DFT results

Task: estimate the PBEsol (partly with r2SCAN force constants) + T-matrix and Boltzmann transport result for an yttrium atom occupying an indium lattice site (Y$_{In}$) in indium gallium zinc oxide (ZnInGaO$_{4}$) (R3m, #160) (modeled as ordered, uncharged defects at 1E20/cm³) (remark: the same calculation in r2SCAN missed its lab check; the real, disordered material conducts heat much less well).
Answer: defect contribution to the mean phonon scattering rate at 3 THz 8.8 ns⁻¹

Task: estimate the RPBE ΔSCF on r2SCAN+rVV10 geometries result for a surface Ir atom (bonded to 9 Ir, and to 2 C of the adsorbate; 0.1 Å above the adsorbate-free surface's top heavy atom) beside intact adsorbed RuCp2 on bare Ir(111) slab (adsorbate coverage of 0.98 per nm²) (remark: its lab check passed, but had no case like this; partly dissociated, with a bond stretched by over 18%; at best metastable, as a reacted form is lower).
Answer: Ir 4f7/2 core-level binding energy (CLBE, Fermi-level reference, aligned to one measured peak) 60.66 eV and ΔE$_{B}$(Ir 4f7/2) relative to the substrate line -0.15 eV

Q: What does r2SCAN on HSE06 geometries give for a vanadium atom occupying a titanium lattice site in anatase (titanium dioxide) (charge +2, spin 1/2, about C1 symmetry, nucleus: Ti with 6 O at 1.84 to 2.07 Å, 2.07 Å from the atom with the most spin) (remark: not checked against measurements; a lower, rearranged state exists)?
A: The ⁴⁷Ti QCC is 20.4 MHz.

Q: What does optB88-vdW on rev-vdW-DF2 geometries give for an ordered monolayer of the phosphonic acid C18H39O3P (R-PO(OH)2 → RPO3* + H2, R = octadecyl) on adsorbate-free Ni(111) surface (molecular coverage 4.81 nm⁻², 1 per periodic cell) (remark: not checked against measurements)?
A: The per-molecule reaction energy ΔE$_{r}$ (from the uncoated surface and gaseous reactant, ΔE$_{r}$ < 0 favorable) is -2.91 eV.

Task: estimate the r2SCAN+rVV10 result for a single Al adatom on monolayer WS2 under 1.5% of biaxial tension (remark: may depend on the cell and k-mesh).
Answer: minimum adatom–S distance in the ground-state adsorption geometry 2.59 angstrom, vertical distance above the outermost atom of the clean surface, at the minimum-energy site 1.78 angstrom, net atomic charge from Bader analysis at the most stable site 0.97 e and unsigned Hirshfeld spin moment of the adatom in its ground-state adsorption site 0.00 Bohr magnetons

Q: What does BEEF-vdW on rev-vdW-DF2 geometries give for an ordered monolayer of the amine C4H11N (R-NH2 → RNH2*, R = butyl) on clean rutile SnO$_{2}$(110) (remark: not checked against measurements; sensitive to the slab's thickness; a small difference, which magnifies errors)?
A: The energy change per molecule added on taking the packing density from 2.33 to 3.11 per nm² (negative if energy is released) is -1.1 eV.

Task: estimate the RPBE//r2SCAN+rVV10 result for the etch step *InF3 + *O + HF(g) + HF(g) → *InF3-F + *O-H + HF(g) (HF splitting its H-F bond over InF3 and O, with a second HF as the proton's relay) on fluorinated bixbyite-phase In$_{2}$O$_{3}$(111), surface F density 10.1 nm⁻² (at a site with one In that starts bonded to O at 2.09, O at 2.17, O at 2.29, F at 2.11, F at 2.16 and F at 2.24 Å, 1.78 nm² cell) (remark: not checked against measurements; a higher saddle may lie on the way; a lower path may exist; a surface atom is also pulled from its site; the saddle covers only a later part of the step; the saddle covers only part of the step; the surface has many forms, and lower ones may exist).
Answer: reverse barrier height measured from the adsorbed product state 0.52 eV

Task: estimate the B2GP-PLYP-D3(BJ)//ωB97X-D3(BJ) result for the gas-phase ion-pair formation e⁻ + Sb(OH)(OiPr)2 → Sb(OH)(OiPr)⁻ + OiPr⁺ (rearranged) + e⁻ (remark: not checked against measurements).
Answer: thermochemical threshold E$_{th}$(0 K) 7.91 eV

Q: What does r2SCAN+rVV10 with HSE06 band edges give for a germanium atom occupying an antimony lattice site (Ge$_{Sb}$) in stibnite antimony trisulfide (at the 4c position, 5 × S at ⟨d⟩ = 2.70 Å) (remark: this method missed its lab check)?
A: The most positive thermodynamically stable charge state is 1 e and the minimum stable charge state is -1 e.

Q: What does ωB97M-V//r2SCAN+rVV10 give for the reaction O-H* + Ta(NtBu)(NEt2)3 → O-Ta(NtBu)(NEt2)2* + HNEt2 (first ligand exchange) on amorphous HfO2 with 6.7 OH per nm² (1.19 nm² cell) (remark: r2SCAN+rVV10 missed its lab check on barriers; a barrierless path may exist; crowded by its periodic images; one patch of a glass that a learned potential made)?
A: The activation barrier relative to the adsorbed state is 0.12 eV and the transition state energy with respect to the isolated reactants is -1.67 eV.

Task: estimate the DFT-HSE06 result for Al on Si's site near the interface of SiO2 on the polar faces of 4H-SiC (1.4 Å into the 4H-SiC from interface 2, the C face, (000-1), of 4H-SiC against SiO2, at a site bonded to 4 C) (remark: one site in one model; this method missed its lab check).
Answer: C$\bar{1}$3 Fermi-contact coupling constant of the atom with the highest spin density, charge state 0 36.5 MHz

Q: What does r2SCAN on HSE06 geometries give for the germanium-germanium pair (Ge$_{Al}$–Ge$_{Al}$) in corundum (alumina) (charge +1, spin 1/2, about C3 symmetry, nucleus: O with 4 Al at 1.85 to 1.98 Å, 4.14 Å from the atom with the most spin, mean of 3 alike) (remark: this charge is never the stable one; in a test radical the isotropic part was over 25% off the all-electron value)?
A: The ¹⁷O isotropic hyperfine coupling constant is -4.80 MHz and the axial component of the ¹⁷O hyperfine tensor, (A∥ − A$_{iso}$)/2 is -0.76 MHz.